Calculated properties

Task: estimate the r²SCAN+rVV10 result for Sc4ZnSb5 [No. 87].
Answer: enthalpy of formation -0.78 eV atom⁻¹

Q: What does r²SCAN give for the (100) TlBiTiO4 surface [No. 14] (against: CdTe)?
A: The semilocal ionization energy is 4.96 eV and the electron affinity (semilocal DFT) is 2.09 eV.

Q: What does r²SCAN give for the (110) surface of SrLaAlTiO6 [P4mm]?
A: The surface energy per unit area is 1.44 J m⁻².

Q: What does r²SCAN give for the (010) Ti2Pd5 surface [No. 15]?
A: The surface energy per unit area is 1.70 J m⁻².